Simulation summary

At the RPBE//rev-vdW-DF2 level, layer of P adatoms on the (0001) surface of Ru (1.02 nm² cell) (remark: at best metastable in rev-vdW-DF2; a forced packing, past saturation) shows an average formation energy per adsorbate with respect to PH₃ and H₂ gases, 16.7 adsorbates/nm² of -0.57 eV and an average formation energy per adsorbate with respect to PH₃ and H₂ gases, 17.7 adsorbates/nm² of -0.46 eV. According to r²SCAN+rVV10, MoO2Cl2 adsorbed on a full inhibitor layer of acetylacetone (enol) (bound by Hacac → C5H7O2* + ½ H2; 3.3 per nm²) on bare (110) face of molybdenum (1.54 nm² cell) (remark: not checked against measurements; the adsorbed precursor is ionized, so this holds only at about one per cell) has a ΔE_ads for the molecularly adsorbed state (negative = stable) of -0.79 eV. At the PBEsol + a wind-force scattering model level, the jump of one matrix platinum atom into an adjacent vacant platinum site in Al₃Pt₂ (space group P-3m1) (2.98 Å jump with fractional vector 0.33, 0.67, -0.33) (remark: the same calculation in r2SCAN missed its lab check; its sign is often wrong in transition metals) shows an electron-wind coefficient K = Z*_wind ρ for current along the jump (negative for a push along the electron flow) of -445 uOhm cm. According to ωB97M-V//ωB97X-D3(BJ), the dissociation of an isolated InCl₂(OH) molecule into InCl(OH) and Cl⁻ upon capture of a free electron (remark: not checked against measurements) has a thermodynamic threshold (T = 0 K) of 0.15 eV. According to r²SCAN+rVV10, polar orthorhombic (Pca21) ZrO₂ with N on 6.25% of the anion sites and compensating vacancies on 3.12% of the O sites (stress-free, Zr32O58N4 cell) (remark: not checked against measurements; the polar phase is strongly distorted; a more distorted form of the stress-free polar phase is lower) has a polycrystalline bulk modulus in the Hill approximation of 219 GPa and an arithmetic mean of the Voigt and Reuss shear moduli of 97 GPa. At the ωB97M-V//ωB97X-D3(BJ) level, gaseous PdF4 (name: palladium tetrafluoride) (remark: the singlet is spin-contaminated, so the true gap is probably about twice this) shows a ΔE_elec(singlet − triplet) of 0.17 eV. At the r2SCAN level, Hg on Zn's site at the I2 stacking fault on (0001) in ZnO (space group P63mc) (charge 0) (remark: not checked against measurements) shows a segregation energy at the site closest to the fault plane (negative = bound) of -0.065 eV and a change in fault energy per 1% of sites, estimated for a dilute random solid solution of -0.5 mJ/m². At the rev-vdW-DF2//r²SCAN+rVV10 level, the reaction O(surface) + 2 HF(g) → 2 F(surface) + H2O(g) on initially bare (110)-oriented rutile TiO₂ after replacement of 7.8 × 10¹⁴ O atoms/cm² with 2 F per atom removed (1.15 nm² cell) (remark: not checked against measurements; a rebuilt layer, which a real surface needn't reach; sensitive to the slab's thickness) shows a mean reaction energy between zero coverage and this coverage of -1.22 eV and a mean energy of reaction for raising the coverage from 5.2 per nm² to this value of -0.99 eV. According to transition-state theory on rev-vdW-DF2//r²SCAN+rVV10, the reaction O-[C5H13O2Si]* + HfCp2Me2 → O-Hf(C5H5)2Me* + [C5H13O2Si]Me* (HfCp2Me2 = bis(cyclopentadienyl)dimethylhafnium) at a full inhibitor layer of trimethoxy(propyl)silane (bound by Si(nPr)(OMe)3 + H* → SiC5H13O2* + CH4O; 2.5 per nm²), less one molecule per cell, on amorphous HfO₂ surface bearing 6.7 OH groups per nm² (1.19 nm² cell, gas at 10 Pa) (remark: not checked against measurements; an unconfirmed saddle; one patch of a glass that a learned potential made; with estimated vibrations) has a lg(k/s⁻¹) for the reaction starting from the adsorbed state, 250 °C of -10.1. According to r²SCAN-D4//ωB97X-D3(BJ), ClF₃⁺ formation from gas-phase ClF₄ (e⁻ + ClF₄ → ClF₃⁺ + F + 2e⁻) (remark: not checked against measurements) has a thermodynamic threshold (T = 0 K) of 13.23 eV. According to CCSD(T)//ωB97X-D3(BJ), the homogeneous gas reaction MoF₆ + H → MoF₅ + HF (abstraction by H) (remark: the same calculation in ωB97M-V missed its lab check on activation energies; its basis overbinds saddles with such heavy atoms, so the barrier is probably too low) has an enthalpic barrier at 298 K from infinitely separated reactants along the doublet reaction path of 47.4 kJ/mol. At the ωB97M-V//ωB97X-D3(BJ) level, the gas-phase dissociation Ir(iPr-amd)(CO)2⁺ → Ir(CO)2⁺ + iPr-amd (iPr-amd: N,N'-diisopropylacetamidinato) (remark: not checked against measurements; a ground state's spin is unsure) shows a dissociation energy (T = 0 K) of 5.71 eV. According to transition-state theory on HSE06-D3(BJ)//r²SCAN+rVV10, the reaction O-[C4H12NSi]* + HfCpCl3 → O-Hf(C5H5)Cl2* + [C4H12NSi]Cl (HfCpCl3 = trichloro(cyclopentadienyl)hafnium) at a full inhibitor layer of bis(dimethylamino)dimethylsilane (bound by SiMe2(NMe2)2 + H* → SiC4H12N* + C2H7N; 2.1 per nm²), less one molecule per cell, on amorphous SiO₂ surface bearing 4.1 OH groups per nm² (1.45 nm² cell, gas at 10 Pa) (remark: not checked against measurements; one patch of a glass that a learned potential made; the reference layer relaxed to a lower form; the slab has a lower form; with estimated vibrations) has a log10 of the net turnover frequency in s⁻¹ at 150 °C, neglecting competing reactions of -14.5, a log10 of the net turnover frequency in s⁻¹ at 250 °C, neglecting competing reactions of -12.0 and a log10 of the net turnover frequency in s⁻¹ at 350 °C, neglecting competing reactions of -10.3. According to ωB97M(2)//PBE0-D3(BJ), the gas-phase reaction Pt(acac)2 → Pt(CH3C(O)CHCO)(acac) + CH3 (acac: acetylacetonate) (remark: not checked against measurements) has a reaction enthalpy Δ_rH at T = 298 K of 338.6 kJ/mol. At the ωB97M-V/SMD//B3LYP-D4 level, the aqueous cleavage of the Ge-S bond of Ge(OH)3-SGeH3 (a cluster model of sulfur-passivated germanium) by H2O2 (keeping its O-O bond) (3 further explicit waters, etchant at 1 mol/L, an alternative to the lowest path found, associative path) (remark: this method missed its lab check) shows an activation free energy at 25 °C (largest rise from the reactants or any earlier minimum) of 107.4 kJ/mol. According to r²SCAN+rVV10, wurtzite-type AlN with Y substituting 25% of the cations in c-axis-oriented columns (stress-free, Al36Y12N48 cell) has an ECN of Al of 3.9, a mean bond length around Al of 1.910 Å, an ECN of Y of 4.1, a mean bond length around Y of 2.238 Å, an ECN of N of 3.5 and a mean bond length around N of 1.939 Å. At the LAK on r²SCAN geometries level, an O atom (bonded to 3 In at 2.10 to 2.22 Å) in amorphous In-Ga oxide (In:Ga = 3:1) (defect-free, quenched sample 2) (remark: such values missed their lab check; a learned potential made the glass) shows a ¹⁷O quadrupolar coupling constant C_Q of 4.20 MHz. According to r²SCAN+rVV10, an SnS-type monolayer of GeS in its polar form (doped by two symmetric gates, carriers at 300 K, atoms held fixed) (remark: not checked against measurements; rough if the carriers fill a light pocket) has an E_F relative to the VBM (p_s = 10×10¹³ cm⁻²) of -210 meV, an E_F relative to the VBM (p_s = 3×10¹³ cm⁻²) of -67 meV, an E_F relative to the VBM (p_s = 1×10¹³ cm⁻²) of -11 meV, a Fermi level (CBM set to zero) when doped with 1×10¹³ electrons per square centimetre of 9 meV and a Fermi level (CBM set to zero) when doped with 3×10¹³ electrons per square centimetre of 80 meV. According to PBEsol, wurtzite AlN with Mg on 25% of the cation sites and Si on 25% of the cation sites (stress-free, one quasi-random Al24Mg12Si12N48 cell, single domain) (remark: the same calculation in r2SCAN+rVV10 missed its lab check) has a 33 component of the piezoelectric strain tensor d of 6.8 pm/V, a 31 component of the piezoelectric strain tensor d of -2.8 pm/V, a 15 component of the piezoelectric strain tensor d of -3.1 pm/V and a d33,f (clamped film, along c) of 4.96 pm/V. At the r²SCAN+rVV10 level, one gold atom on free-standing monolayer 1H-MoS₂ with oxygen in place of one sulfur of the upper face (where it lands from above) (remark: this method missed its lab check) shows an atom height above the monolayer mid-plane of 3.48 Å. According to transition-state theory on HSE06-D3(BJ)//r²SCAN+rVV10, tricarbonyl(cycloheptatriene)molybdenum adsorbed on a full inhibitor layer of ethanol (bound by EtOH + OH* → C2H5O* + H2O; 5.4 per nm²), less one molecule per cell, on amorphous Al₂O₃ surface bearing 7.2 OH groups per nm² (1.11 nm² cell) (remark: not checked against measurements; one patch of a glass that a learned potential made; the slab has a lower form; with estimated vibrations) has an Arrhenius activation energy of molecular desorption at 250 °C of 0.90 eV, a log10(k_des/s⁻¹) for molecular desorption at 150 °C of 8.5, a log10(k_des/s⁻¹) for molecular desorption at 250 °C of 10.5 and a log10(k_des/s⁻¹) for molecular desorption at 350 °C of 11.9. At the PBE0-D3(BJ) level, the gas-phase reaction PdCl2(cod) → PdCl(cod) + Cl (cod: 1,5-cyclooctadiene) (remark: not checked against measurements) shows a reaction enthalpy for bond cleavage at 298 K of 286.5 kJ/mol and a reaction entropy ΔS_r (298 K, 1 bar) of 155 J/(mol K). According to r²SCAN+rVV10//rev-vdW-DF2, the reaction NbF* + H* → Nb* + HF* on Si-terminated NbSi2(10-12) (remark: this method puts whole depositions too far uphill; the surface itself rearranges) has a ΔE_rxn (species adsorbed separately) of 2.31 eV. At the LDA level, a van der Waals stack of 3 MoSe₂ monolayers in AbA/BcB/AbA registry (sites lettered from the bottom, anions in capitals, in an applied vertical field D/ε0, positive upward, atoms held fixed, steps are vacuum above minus below, without the applied field's own drop) (remark: not checked against measurements) shows a potential jump in a 2 V/nm applied perpendicular field of 3385.7 mV.